Simulation summary

| Formula | Method | Remark | Result |
|---|---|---|---|
| orthorhombic barium iodide (001)/α-B6O(10-11) heterojunction | r2SCAN+rVV10 with HSE06 band edges | - | ΔEv (BaI2 relative to B6O) -0.96 eV; ΔEc (BaI2 relative to B6O) 0.13 eV |
| rhombohedral ferric oxide (01-12)/hexagonal copper aluminum oxide (11-20) heterojunction | r2SCAN+rVV10 with HSE06 band edges | - | ΔEv (Fe2O3 relative to CuAlO2) -1.01 eV; ΔEc (Fe2O3 relative to CuAlO2) -1.07 eV |
| monoclinic lanthanum tantalate (100)/cubic gallium arsenide (110) heterojunction | r2SCAN+rVV10 with HSE06 band edges | - | ΔEv (LaTaO4 relative to GaAs) -3.95 eV; ΔEc (LaTaO4 relative to GaAs) -0.26 eV |
| tetragonal silver gallium selenide (101)/tetragonal cadmium tin phosphide (101) heterojunction | HSE06 | this method missed its lab check | ΔEv (AgGaSe2 relative to CdSnP2) -0.12 eV; ΔEc (AgGaSe2 relative to CdSnP2) 0.08 eV |
| zinc-blende zinc telluride (110)/tetragonal cadmium tin phosphide (101) heterojunction | r2SCAN+rVV10 with HSE06 band edges | - | ΔEv (ZnTe relative to CdSnP2) -0.04 eV; ΔEc (ZnTe relative to CdSnP2) 0.80 eV |
| cubic silicon(100)/cubic barium oxide (100) heterojunction | r2SCAN+rVV10 with HSE06 band edges | - | ΔEv (Si relative to BaO) 2.41 eV; ΔEc (Si relative to BaO) 0.29 eV |
| Pnma InSbS3(001) on Pnma MoO3(100) | r2SCAN+rVV10 with HSE06 band edges | - | ΔEv (InSbS3 relative to MoO3) 2.47 eV; ΔEc (InSbS3 relative to MoO3) 1.41 eV |
| cubic hafnium oxide (110)/trigonal silica(10-10) heterojunction | r2SCAN+rVV10 with HSE06 band edges | - | ΔEv (HfO2 relative to SiO2) 0.34 eV; ΔEc (HfO2 relative to SiO2) -2.09 eV |